First-principles data

Task: estimate the r2SCAN+rVV10 result for K3BiSe3 (space group P213).
Answer: isochoric specific heat capacity (298 K) 0.302 J/g·K

Task: estimate the r2SCAN+U result for Zn3MnF8 (space group Cm).
Answer: isochoric specific heat capacity (298 K) 0.647 J/g·K

Q: What does r2SCAN+U give for orthorhombic Mn3V2O8?
A: The isochoric specific heat capacity (298 K) is 0.625 J/g·K.

Q: What does r2SCAN+U give for Li2MnF5 (space group C2/c)?
A: The isochoric specific heat capacity (298 K) is 0.996 J/g·K.

Q: What does r2SCAN give for ZnMo2O7 (space group P2_1)?
A: The isochoric specific heat capacity (298 K) is 0.500 J/g·K.

Q: What does r2SCAN+rVV10 give for BeCdSn2As4 (space group I-4)?
A: The isochoric specific heat capacity (298 K) is 0.278 J/g·K.

Task: estimate the r2SCAN result for Cs2ZrO3 (space group Cmcm).
Answer: isochoric specific heat capacity (298 K) 0.317 J/g·K

Q: What does r2SCAN+rVV10 give for KHg(CN)2Cl·H2O (space group Pnma)?
A: The isochoric specific heat capacity (298 K) is 0.536 J/g·K.

Task: estimate the r2SCAN result for K2Sb(CO3)(PO4) (space group P2_1/m).
Answer: isochoric specific heat capacity (298 K) 0.585 J/g·K

Task: estimate the r2SCAN+U result for Bi2FeTiO6 (space group P1).
Answer: isochoric specific heat capacity (298 K) 0.331 J/g·K

Q: What does r2SCAN+rVV10 give for SmSI (space group R-3m)?
A: The isochoric specific heat capacity (298 K) is 0.229 J/g·K.

Q: What does r2SCAN give for huntite-type NdGa3(BO3)4?
A: The isochoric specific heat capacity (298 K) is 0.528 J/g·K.

Task: estimate the r2SCAN+rVV10 result for Cs2LiScCl6 (space group R-3m).
Answer: isochoric specific heat capacity (298 K) 0.445 J/g·K

Task: estimate the r2SCAN+rVV10 result for 3R-MoTe2.
Answer: isochoric specific heat capacity (298 K) 0.201 J/g·K

Task: estimate the r2SCAN+rVV10 result for CsErSiS4 (space group P2_12_12_1).
Answer: isochoric specific heat capacity (298 K) 0.338 J/g·K

Q: What does r2SCAN give for bixbyite Tm2O3?
A: The isochoric specific heat capacity (298 K) is 0.260 J/g·K.

Q: What does r2SCAN give for CsNaGa2H8 (space group R-3)?
A: The isochoric specific heat capacity (298 K) is 0.557 J/g·K.

Task: estimate the r2SCAN+U result for Cs2NaMnF6 (space group I4/mmm).
Answer: isochoric specific heat capacity (298 K) 0.490 J/g·K

Task: estimate the r2SCAN result for Mg5CdO6 (space group C2/m).
Answer: isochoric specific heat capacity (298 K) 0.702 J/g·K

Task: estimate the r2SCAN result for Na2Tm2B2TeO10 (space group P2_1/c).
Answer: isochoric specific heat capacity (298 K) 0.427 J/g·K

Task: estimate the r2SCAN result for A-type Dy2O3.
Answer: isochoric specific heat capacity (298 K) 0.272 J/g·K

Task: estimate the r2SCAN+U result for Sr6ScCr(BO3)6 (space group R-3).
Answer: isochoric specific heat capacity (298 K) 0.549 J/g·K

Task: estimate the r2SCAN result for Ag5(PO4)Te (space group P4/nmm).
Answer: isochoric specific heat capacity (298 K) 0.297 J/g·K

Q: What does r2SCAN+U give for RbNa7Co2O6 (space group C2/m)?
A: The isochoric specific heat capacity (298 K) is 0.750 J/g·K.

Q: What does r2SCAN give for Cu3VTe2S2 (space group Cmm2)?
A: The isochoric specific heat capacity (298 K) is 0.326 J/g·K.

Q: What does r2SCAN give for AuGaS2 (space group Cc)?
A: The isochoric specific heat capacity (298 K) is 0.273 J/g·K.

Q: What does r2SCAN give for MgBe2S3 (space group Cc)?
A: The isochoric specific heat capacity (298 K) is 0.850 J/g·K.

Task: estimate the r2SCAN+U+rVV10 result for Fe(AsF3)2(AsF6)2 (space group P2_1/c).
Answer: isochoric specific heat capacity (298 K) 0.649 J/g·K

Q: What does r2SCAN+rVV10 give for Se2F (space group P1)?
A: The isochoric specific heat capacity (298 K) is 0.389 J/g·K.

Q: What does r2SCAN+rVV10 give for Ag3SbTe3 (space group R-3)?
A: The isochoric specific heat capacity (298 K) is 0.207 J/g·K.

Task: estimate the r2SCAN+rVV10 result for ZnIn2Se3S (space group P1).
Answer: isochoric specific heat capacity (298 K) 0.292 J/g·K

Task: estimate the r2SCAN result for LiP (space group P21/c).
Answer: isochoric specific heat capacity (298 K) 1.14 J/g·K